Computed values

Calculations on a $\mathrm{Al_{i}}$ center in ordered Mg$_{0.25}$Zn$_{0.75}$Se [P$\bar{4}$3m] (alloy with an ordered atomic arrangement) with r2SCAN meta-GGA yield a shortest Al–Se bond length, q = +3 of 2.39 Å.